CsLuCdTe3 [Cmcm], (100) surface | r2SCAN+rVV10 | ionization potential (semilocal DFT): 4.56 eV | semilocal EA: 2.75 eV
(110) Zn4TeSe3 surface [I-42m], against: water | r2SCAN+rVV10 | ionization potential (semilocal DFT): 5.78 eV | semilocal EA: 4.04 eV
(100) CdGaON surface [Pca21] | r2SCAN+rVV10 | ionization potential (semilocal DFT): 5.75 eV | semilocal EA: 4.89 eV
(130) Mg2ZnO3 surface [Immm] | r2SCAN+rVV10 | ionization potential (semilocal DFT): 5.10 eV | semilocal EA: 1.45 eV
(11-20) Lu2Se2S surface [R-3m] | r2SCAN+rVV10 | ionization potential (semilocal DFT): 5.70 eV | semilocal EA: 3.93 eV
(10-11) SrBi2O6 surface [P-31m] | r2SCAN+rVV10 | ionization potential (semilocal DFT): 7.65 eV | semilocal EA: 5.88 eV
(001) inverse spinel dizinc stannate surface [P4122] | r2SCAN+rVV10 | ionization potential (semilocal DFT): 6.50 eV | semilocal EA: 4.52 eV; vs experiment: Zn2SnO4 (Fd-3m): ionisation energy 7.94 eV, electron affinity 4.33 eV
GeSeS [I212121], (100) surface | r2SCAN+rVV10 | ionization potential (semilocal DFT): 6.36 eV | semilocal EA: 4.28 eV
(111) Ag2CdSnSeS3 surface [Cm] | r2SCAN+rVV10 (remark: a learned potential puts a cut that couldn't be used 0.15 J/m² lower) | ionization potential (semilocal DFT): 5.71 eV | semilocal EA: 5.23 eV
(1-216) Li7NbO6 surface [R3] | r2SCAN+rVV10 | ionization potential (semilocal DFT): 5.42 eV | semilocal EA: 1.16 eV
(001) SbB3O6 surface [C2] | r2SCAN meta-GGA | ionization potential (semilocal DFT): 7.23 eV | semilocal EA: 2.67 eV
(10-11) CaMn2F6 surface [P-31m] | r2SCAN+rVV10 | ionization potential (semilocal DFT): 5.43 eV | semilocal EA: 2.60 eV
rock-salt PbTe [Fm-3m], (100) surface, atoms: as cut | r2SCAN+rVV10 | ionization potential (semilocal DFT): 4.66 eV | semilocal EA: 3.65 eV; vs experiment: PbTe (Fm-3m): ionisation energy 4.9 eV (photoemission threshold), electron affinity 4.6 eV
(211) pyrochlore Hg2Nb2O7 surface | r2SCAN meta-GGA | ionization potential (semilocal DFT): 7.90 eV | semilocal EA: 6.85 eV
(111) In3AlO6 surface [Ia-3] | r2SCAN meta-GGA | ionization potential (semilocal DFT): 6.73 eV | semilocal EA: 4.54 eV
Cs2TeO4 [Pnma], (010) surface | r2SCAN+rVV10 | ionization potential (semilocal DFT): 6.89 eV | semilocal EA: 3.04 eV
(110) zinc blende magnesium telluride surface | r2SCAN+rVV10 | ionization potential (semilocal DFT): 6.12 eV | semilocal EA: 3.03 eV
(110) Cd3BeS4 surface [P-43m] | r2SCAN+rVV10 | ionization potential (semilocal DFT): 6.40 eV | semilocal EA: 4.24 eV
(010) barium orthothiosilicate surface [Pnma] | r2SCAN+rVV10 | ionization potential (semilocal DFT): 5.90 eV | semilocal EA: 2.39 eV
(110) AlTa2O6 surface [P42/mnm], against: water | r2SCAN meta-GGA | ionization potential (semilocal DFT): 4.27 eV | semilocal EA: 3.55 eV
CsCuTe3 [C2/c], (100) surface | r2SCAN meta-GGA | ionization potential (semilocal DFT): 4.16 eV | semilocal EA: 3.63 eV
(01-1) Ge3Si13 surface [P1] | r2SCAN meta-GGA | ionization potential (semilocal DFT): 4.97 eV | semilocal EA: 4.22 eV
(11-4) CdAl4As4S surface [Cm] | r2SCAN+rVV10 | ionization potential (semilocal DFT): 5.68 eV | semilocal EA: 3.66 eV
(101) Ca2WO5 surface [Pnma] | r2SCAN+rVV10 (remark: the crystal distorts in a learned potential) | ionization potential (semilocal DFT): 6.12 eV | semilocal EA: 2.91 eV
Mg4TeSe3 [P-43m], (110) surface, atoms: as cut | r2SCAN meta-GGA | ionization potential (semilocal DFT): 5.34 eV | semilocal EA: 2.62 eV
SbO(PO4) [C2/c], (11-2) surface plane | r2SCAN+rVV10 | ionization potential (semilocal DFT): 8.36 eV | semilocal EA: 4.62 eV
(110) KInTe2 surface [I4/mcm] | r2SCAN+rVV10 | ionization potential (semilocal DFT): 3.45 eV | semilocal EA: 2.16 eV
(110) LiZn2GaS4 surface [I-42m] | r2SCAN+rVV10 (remark: from the mean of two faces 0.6 eV apart; about 0.7 eV less on a face of like energy) | ionization potential (semilocal DFT): 6.52 eV | semilocal EA: 3.41 eV
(111) ZnIn2SnO6 surface [Ibca] | r2SCAN+rVV10 | ionization potential (semilocal DFT): 6.82 eV | semilocal EA: 5.32 eV
LiMg2GaS4 [I-42m], (110) surface | r2SCAN+rVV10 | ionization potential (semilocal DFT): 6.78 eV | semilocal EA: 2.94 eV
(111) caesium aluminate surface [Fd-3m], atoms: as cut | r2SCAN+rVV10 | ionization potential (semilocal DFT): 5.53 eV | semilocal EA: 0.14 eV
Mg2CdS3 [Cmc21], (110) surface | r2SCAN+rVV10 | ionization potential (semilocal DFT): 6.81 eV | semilocal EA: 3.61 eV